Computed values

Formula  Symmetry  System  Method  Work function Φ [eV]
VTlF2  -  (11-20) film, about 10 Å thick (on the ordered crystal's own axes)  GGA-PBEsol  3.22
MgLaSn  I4/mmm  (100) surface, 6.8 Å film  r²SCAN+SOC  3.28